Simulation summary

r²SCAN predicts that AsGeInS [R3m] has an average volume per atom of 26.4 Å³/atom.